Simulation summary

compound & symmetry & case & functional & theoretical smallest direct gap [eV] \\
\hline
CoPSe(001) surface & No. 61 & slab thickness = 11.1 Å & HSE12 & 1.768 \\